[WC] monoclinic ZrCaGe₂O₇ (C2): mean electron mass = 0.50 m_e
[DFT (PBEsol)] rhombohedral WNa₃O₃F₃ (R3): mean electron mass = 2.43 m_e
[TASK] rhombohedral CoAuS₂ (R3̄m): mean electron mass = 0.49 m_e
[r2SCAN meta-GGA] CsKO8Br2 (R-3m): mean electron mass = 0.81 m_e
[DFT-LDA] tetragonal AuAgRb₂H₆ (I4/mmm) (remark: doubtful): mean electron mass = 0.88 m_e
[r2SCAN+rVV10] monoclinic Pb₂SO₅ (C2/m): mean electron mass = 0.59 m_e
[mBEEF] orthorhombic MgBaGe (Pnma): mean electron mass = 0.36 m_e
[r2SCAN-L] SnPb6GeSe8 (Cm): mean electron mass = 0.24 m_e
[rVV10] monoclinic BiSBr (P2₁/m), two-dimensional structure, 5-layer: mean electron mass = 0.23 m_e
[HISS] monoclinic LuRb₃F₆ (C2/m): mean electron mass = 0.54 m_e
[r2SCAN+D3(BJ)] InGaSe3 (P21/m), sheet, 3 layers: mean electron mass = 0.31 m_e
[DFT-LDA] LiTlCl4 (C2/m), sheet, 1 layer: mean electron mass = 0.64 m_e